Calculated properties

Compound; Case; Functional; Result
gaseous Mo(NtBu)2(OH)2⁻; doublet, anion of: bis(tert-butylimido)dihydroxomolybdenum; ωB97X-D3(BJ); "shortest Mo-N distance (center to ligand) 1.753 Å; longest Mo-N distance (center to ligand) 1.771 Å; shortest Mo-O distance (center to ligand) 1.987 Å; longest Mo-O distance (center to ligand) 2.015 Å; N-Mo-N angle 114 degrees; smallest N-Mo-O angle 114 degrees"
gaseous Mo(NtBu)2Br2⁻; doublet, anion of: dibromobis(tert-butylimido)molybdenum; ωB97X-D3(BJ); "shortest Mo-N distance (center to ligand) 1.733 Å; longest Mo-N distance (center to ligand) 1.753 Å; Mo-Br distance (center to ligand) 2.532 Å; Br-Mo-Br angle 96 degrees; smallest Br-Mo-N angle 110 degrees; largest Br-Mo-N angle 113 degrees"
gaseous Mo(NEt2)5; -; PBE0-D3(BJ); "shortest Mo-N distance (centre to ligand) 1.947 Å; longest Mo-N distance (centre to ligand) 2.047 Å; intrinsic atomic orbital charge on the central Mo 1.40 e; Bader charge on the central Mo 2.22 e"
gaseous Mo(NtBu)2(NMe2)2⁺; doublet, cation of: bis(tert-butylimido)bis(dimethylamido)molybdenum; ωB97X-D3(BJ); "shortest Mo-N distance (center to ligand) 1.717 Å; longest Mo-N distance (center to ligand) 2.099 Å; smallest N-Mo-N angle 103 degrees; largest N-Mo-N angle 114 degrees"